C4H8N2O5 (#14) by r2SCAN+rVV10 -> electron occupation of the 2p subshell per carbon atom 2.2, C 2p-band center vs. VBM (occupied states) -5.61 eV, electron occupation of the 1s subshell per hydrogen atom 0.5, H 1s-band center vs. VBM (occupied states) -6.13 eV, electron occupation of the 2p subshell per oxygen atom 4.8, O 2p-band center vs. VBM (occupied states) -2.87 eV
ordered Mg2In0.5Ga0.5 (#12) by DFT-r2SCAN -> reflectivity for light of wavelength 450 nm 86 %, reflectivity for light of wavelength 550 nm 85 %, reflectivity for light of wavelength 633 nm 83 %, reflectivity for light of wavelength 650 nm 82 %
NbSe4Ta2 (#12) by DFT-r2SCAN -> Bader volume averaged over Ta sites 14.6 Å^3, Bader volume averaged over Nb sites 15.6 Å^3, Bader volume averaged over Se sites 24.2 Å^3
NiPd3Pt4 (#12) by DFT-r2SCAN -> ρ × λ (worst axis) 9.68 ×10⁻¹⁶ Ω m², spin polarization of the current 19 %
CaCuSn3 (#65) by DFT-r2SCAN -> real part of the relative permittivity at 633 nm -1.6, Im(ε) at 633 nm 23
Ag4AuAl (Cmmm) by DFT-r2SCAN -> Fermi-level DOS projected onto Ag 4d orbitals (per eV per Ag atom) 0.046, Fermi-level DOS projected onto Au 5d orbitals (per eV per Au atom) 0.070, Fermi-level DOS projected onto Al 3p orbitals (per eV per Al atom) 0.48
Bi2CsIn2Na (#164) by r2SCAN+rVV10 -> formation energy from the elements -0.37 eV per atom
Ga2S4Sb (#126) by DFT-r2SCAN -> n-type DOS effective mass 6.1 m0, electron effective density of states (Nc) at room temperature 3.8e+20 per cm³, energy separation to the next conduction band 0.00 eV, hole effective mass 2.4 m0, m*_DOS,h 3.8 m0, valence-band effective DOS at room temperature 1.9e+20 per cm³
AgHf3N (#63) by DFT-r2SCAN -> wavelength of the dip in reflectivity 690 nm, reflectivity at the dip 50 %
Mn3GeS7 (P1) by r2SCAN+rVV10 -> C44 8.8 GPa, C55 5.8 GPa, C66 40.3 GPa, C14 1.2 GPa, C15 2.6 GPa, C16 -2.6 GPa
Br7Ge2Tl3 (#139) by r2SCAN+rVV10 -> conduction-band effective mass 0.23 m0
alpha-bismuth monobromide by r2SCAN+rVV10 -> ratio of bulk modulus to shear modulus 2.01, longitudinal acoustic velocity 2.12 km s⁻¹, transverse sound velocity 1.16 km s⁻¹, average sound speed v_avg 1.29 km s⁻¹, Debye temperature 118 K, minimum lattice thermal conductivity κ_min 0.23 W/m-K
BeO4Rb2Si (#70) by DFT-r2SCAN -> Be NQCC (absolute value) 0.061 MHz, Be NQR frequency ν_NQR (highest line) 0.030 MHz, EFG Vzz (Si) -2.75 ×10²¹ V/m², (Vxx − Vyy)/Vzz at the Si site 0.26, EFG Vzz (O) 3.46 ×10²¹ V/m², (Vxx − Vyy)/Vzz at the O site 0.43
CrTa4W (#123) by DFT-r2SCAN -> C11 348 GPa, C12 153 GPa, C13 159 GPa, C33 334 GPa, C44 60.0 GPa, C66 53.7 GPa
GaNaNbO12P3 (#161) by DFT-r2SCAN -> EFG Vzz (Na) -0.95 ×10²¹ V/m², (Vxx − Vyy)/Vzz at the Na site 0.00, Na NQCC (absolute value) 2.38 MHz, Na NQR frequency ν_NQR (highest line) 1.19 MHz, EFG Vzz (Ga) 0.189 ×10²¹ V/m², (Vxx − Vyy)/Vzz at the Ga site 0.00
In4IrS2 (#12) by r2SCAN+rVV10 -> In–S nearest-neighbor distance 2.60 angstrom, Ir–In nearest-neighbor distance 2.60 angstrom